MACE-MPA-0 (machine-learned potential) run on Hf5Ag (P4/mmm) finished: elastic modulus C44 = 59.36 GPa, Hill-averaged Poisson ratio = 0.342, polycrystalline longitudinal elastic wave velocity vl = 3.588 km/s, transverse elastic wave velocity in the polycrystal = 1.760 km/s, Debye temperature ΘD from the average sound velocity = 211.9 K
PET-OMat-S (machine-learned potential) run on tetragonal HfTiMoCu (P4mm) finished: elastic modulus C44 = 30.49 GPa, Hill-averaged Poisson ratio = 0.367, polycrystalline longitudinal elastic wave velocity vl = 4.394 km/s, transverse elastic wave velocity in the polycrystal = 2.011 km/s, Debye temperature ΘD from the average sound velocity = 264.8 K
PET-OMAD-S (machine-learned potential) run on rhombohedral AuBiS2 (R-3m) finished: elastic modulus C44 = 3.06 GPa, Hill-averaged Poisson ratio = 0.432, polycrystalline longitudinal elastic wave velocity vl = 2.914 km/s, transverse elastic wave velocity in the polycrystal = 1.009 km/s, Debye temperature ΘD from the average sound velocity = 112.4 K
hybrid DFT (HSE06) run on MgHfAuZn (F-43m) finished: elastic modulus C44 = 69.58 GPa, Hill-averaged Poisson ratio = 0.314, polycrystalline longitudinal elastic wave velocity vl = 3.990 km/s, transverse elastic wave velocity in the polycrystal = 2.079 km/s, Debye temperature ΘD from the average sound velocity = 264.2 K
PET-OMAD-S+D3(BJ) (machine-learned potential) run on AsSeCl (R3m) finished: elastic modulus C44 = 11.78 GPa, Hill-averaged Poisson ratio = 0.277
PET-MAD-S 1.6 (machine-learned potential) run on tetragonal Na2InGaS4 (I-42m) finished: elastic modulus C44 = 4.67 GPa, Hill-averaged Poisson ratio = 0.396
PET-OMat-S (machine-learned potential) run on Mo2VC2 (R-3m) finished: elastic modulus C44 = 94.09 GPa, Hill-averaged Poisson ratio = 0.308, polycrystalline longitudinal elastic wave velocity vl = 7.219 km/s, transverse elastic wave velocity in the polycrystal = 3.801 km/s, Debye temperature ΘD from the average sound velocity = 566.7 K
PET-MAD-S 1.6 (machine-learned potential) run on tetragonal Ir2CuZn (P4mm) finished: elastic modulus C44 = 113.5 GPa, Hill-averaged Poisson ratio = 0.286, polycrystalline longitudinal elastic wave velocity vl = 4.466 km/s, transverse elastic wave velocity in the polycrystal = 2.443 km/s, Debye temperature ΘD from the average sound velocity = 341.6 K
PET-MAD-S 1.6+D3(BJ) (machine-learned potential) run on rhombohedral Ga4Te2SeS (R3m) finished: elastic modulus C44 = 10.96 GPa, Hill-averaged Poisson ratio = 0.229
PET-OMAD-S (machine-learned potential) run on tetragonal TiMoN (P4/nmm) finished: elastic modulus C44 = 129.4 GPa, Hill-averaged Poisson ratio = 0.272, polycrystalline longitudinal elastic wave velocity vl = 7.601 km/s, transverse elastic wave velocity in the polycrystal = 4.256 km/s, Debye temperature ΘD from the average sound velocity = 624.4 K
PET-OMat-S (machine-learned potential) run on BaPtAl2 (R-3m) finished: elastic modulus C44 = 16.38 GPa, Hill-averaged Poisson ratio = 0.291, polycrystalline longitudinal elastic wave velocity vl = 3.838 km/s, transverse elastic wave velocity in the polycrystal = 2.083 km/s, Debye temperature ΘD from the average sound velocity = 235.8 K
PET-OMat-S (machine-learned potential) run on tetragonal TiIrAl5 (P4/mmm) finished: elastic modulus C44 = 67.34 GPa, Hill-averaged Poisson ratio = 0.274, polycrystalline longitudinal elastic wave velocity vl = 6.174 km/s, transverse elastic wave velocity in the polycrystal = 3.445 km/s, Debye temperature ΘD from the average sound velocity = 449.1 K
PET-OMat-S (machine-learned potential) run on LaPt5Al2 (I4/mmm) finished: elastic modulus C44 = 49.36 GPa, Hill-averaged Poisson ratio = 0.354, polycrystalline longitudinal elastic wave velocity vl = 3.870 km/s, transverse elastic wave velocity in the polycrystal = 1.841 km/s, Debye temperature ΘD from the average sound velocity = 240.2 K
PET-OMAD-S (machine-learned potential) run on rhombohedral Ge5SSe2Te2 (R3m) finished: elastic modulus C44 = 34.41 GPa, Hill-averaged Poisson ratio = 0.254, polycrystalline longitudinal elastic wave velocity vl = 3.624 km/s, transverse elastic wave velocity in the polycrystal = 2.083 km/s, Debye temperature ΘD from the average sound velocity = 242.1 K
PET-OMat-S (machine-learned potential) run on rhombohedral YTl2InCl6 (R3) finished: elastic modulus C44 = 6.53 GPa, Hill-averaged Poisson ratio = 0.359, polycrystalline longitudinal elastic wave velocity vl = 2.347 km/s, transverse elastic wave velocity in the polycrystal = 1.102 km/s, Debye temperature ΘD from the average sound velocity = 112.6 K
DFT (PBEsol) run on Rb2SCl6 (Fm-3m) finished: elastic modulus C44 = 9.47 GPa, Hill-averaged Poisson ratio = 0.258, polycrystalline longitudinal elastic wave velocity vl = 2.901 km/s, transverse elastic wave velocity in the polycrystal = 1.656 km/s, Debye temperature ΘD from the average sound velocity = 183.7 K
MEAM (force field) run on tetragonal Mn3Fe2 (P4/mmm) finished: elastic modulus C44 = 99.79 GPa, Hill-averaged Poisson ratio = 0.309, polycrystalline longitudinal elastic wave velocity vl = 5.605 km/s, transverse elastic wave velocity in the polycrystal = 2.949 km/s, Debye temperature ΘD from the average sound velocity = 427.6 K
PET-MAD-S 1.6 (machine-learned potential) run on tetragonal La3O4At (P4/mmm) finished: elastic modulus C44 = 21.27 GPa, Hill-averaged Poisson ratio = 0.248, polycrystalline longitudinal elastic wave velocity vl = 3.677 km/s, transverse elastic wave velocity in the polycrystal = 2.128 km/s, Debye temperature ΘD from the average sound velocity = 253.7 K
SevenNet-0 (machine-learned potential) run on tetragonal MoRu4Al3 (P4/mmm) finished: elastic modulus C44 = 57.50 GPa, Hill-averaged Poisson ratio = 0.384, polycrystalline longitudinal elastic wave velocity vl = 6.169 km/s, transverse elastic wave velocity in the polycrystal = 2.678 km/s, Debye temperature ΘD from the average sound velocity = 374.3 K
Stillinger-Weber (force field) run on HgCd2SSe2 (P3m1) finished: elastic modulus C44 = 26.22 GPa, Hill-averaged Poisson ratio = 0.277, polycrystalline longitudinal elastic wave velocity vl = 3.853 km/s, transverse elastic wave velocity in the polycrystal = 2.141 km/s, Debye temperature ΘD from the average sound velocity = 237.1 K
PET-OMAD-S (machine-learned potential) run on trigonal MgZn2Se3 (P3m1) finished: elastic modulus C44 = 17.65 GPa, Hill-averaged Poisson ratio = 0.328, polycrystalline longitudinal elastic wave velocity vl = 4.288 km/s, transverse elastic wave velocity in the polycrystal = 2.171 km/s, Debye temperature ΘD from the average sound velocity = 252.6 K
MACE-MPA-0 (machine-learned potential) run on tetragonal CaAgAsO4 (I-4) finished: elastic modulus C44 = 9.45 GPa, Hill-averaged Poisson ratio = 0.404, polycrystalline longitudinal elastic wave velocity vl = 4.017 km/s, transverse elastic wave velocity in the polycrystal = 1.610 km/s, Debye temperature ΘD from the average sound velocity = 203.4 K
MACE-MPA-0 (machine-learned potential) run on hexagonal Co3Zn (P-6m2) finished: elastic modulus C44 = 65.56 GPa, Hill-averaged Poisson ratio = 0.307, polycrystalline longitudinal elastic wave velocity vl = 5.524 km/s, transverse elastic wave velocity in the polycrystal = 2.916 km/s, Debye temperature ΘD from the average sound velocity = 428.1 K
SevenNet-l3i5 (machine-learned potential) run on tetragonal CaIr2SiGe (I4mm) finished: elastic modulus C44 = 43.99 GPa, Hill-averaged Poisson ratio = 0.323, polycrystalline longitudinal elastic wave velocity vl = 4.416 km/s, transverse elastic wave velocity in the polycrystal = 2.259 km/s, Debye temperature ΘD from the average sound velocity = 288.7 K